Simulation summary

Q: What does PBE+D3 give for rhombohedral ordered Cs0.5Rb0.5H [R-3m] (remark: without LO-TO splitting)?
A: The maximum zone-center phonon frequency (no LO-TO splitting) is 711 1/cm.

Q: What does GGA-PBEsol give for Fe3S4 [Fd-3m]?
A: The ΔE_f is -0.5 eV atom⁻¹.

Q: What does PET-OMat-S (machine-learned potential) give for olivine lithium manganese arsenate ([001] axis strained uniaxially by +1%) (remark: not the ground state)?
A: The strain energy per atom is 0.499 meV/atom and the uniaxial normal stress (compression negative) is 1.332 GPa.

Task: estimate the GGA-PBE result for monoclinic Rb2SrPbBr6 [P21/c] ([100] axis strained uniaxially by -1.2%).
Answer: m_h* (harmonic average over directions) 0.509 m_0, strain energy per atom 0.447 meV/atom and uniaxial normal stress (compression negative) -0.277 GPa